Calculated properties

crystal; system; method; remark; binding energy E_b referenced to an isolated S atom, positive for a bound state, with the defect charge unchanged at 0 [eV]; binding energy referenced to a single S atom in vacuum (p-type limit with E_F at the Si VBM, positive for exothermic binding) [eV]; E_bind (isolated S atom reference, E_F = E_V + E_g/2 of Si, > 0 if bound) [eV]; binding energy relative to an isolated S atom with the Fermi level at the Si conduction band minimum (positive = bound) [eV]
an O vacancy with added S near the interface of SiO2 on Si(001) (model 2); 0.8 Å into the Si from interface 1; HISS; "one site in one model; not checked against measurements"; 3.92; 3.92; 3.92; 3.92